| formula | space group | functional | shear modulus [GPa] | Young's modulus [GPa] |
|---|---|---|---|---|
| LiMn2F7 | C2/c, no. 15 | r²SCAN+U | 32 | 78 |
| Au2ZrAl | Fm-3m, no. 225 | r²SCAN | 20 | 58 |
| SrMg2As2 | P-3m1, no. 164 | r²SCAN | 40 | 95 |
| Ca2(O2)F2 | C2/m, no. 12 | r²SCAN+rVV10 | 46 | 118 |
| NaAsTe2 | C2, no. 5 | r²SCAN+rVV10 | 10 | 27 |
| ZnGa2GeAs4 | I-42m | r²SCAN | 46 | 113 |
| Zr2RhAu3 | P4mm | r²SCAN | 36 | 100 |
| Sr2Zn3As2O2 | I4/mmm, no. 139 | r²SCAN | 47 | 116 |
| Sc4P3Te | P63/mmc | r²SCAN | 64 | 157 |
| MnPd6Zn5 | Cmmm | r²SCAN | 60 | 159 |
| Th2NiC2 | I4/mmm, no. 139 | r²SCAN | 55 | 145 |
| Ca5SeS4 | I4/mmm, no. 139 | r²SCAN | 42 | 101 |
| Li2CaAl2Si2 | R-3m, no. 166 | r²SCAN | 42 | 101 |
| chalcopyrite CaGeN2 | - | r²SCAN | 55 | 144 |
| BiSc(BO3)2 | R-3, no. 148 | r²SCAN | 64 | 168 |
| KAgNi2F6 | P4/mmm, no. 123 | r²SCAN+U | 41 | 107 |
| Cs3Co2F9 | C2/c | r²SCAN+U | 11 | 29 |
| Cu2SiS3 | P21/c, no. 14 | r²SCAN | 26 | 68 |
| BaSiSe3 | C2/m | r²SCAN+rVV10 | 14 | 37 |
| RbHCl2 | I4/mcm, no. 140 | r²SCAN | 8 | 19 |
| MgAl2Te4 | I-4 | r²SCAN | 17 | 42 |
| BaMg2Bi2 | P-3m1, no. 164 | r²SCAN | 24 | 59 |
| Bi2Cu5B4O14 | P-1, no. 2 | r²SCAN+U | 34 | 88 |
| Fe7O8 | P-1, no. 2 | r²SCAN+U | 69 | 181 |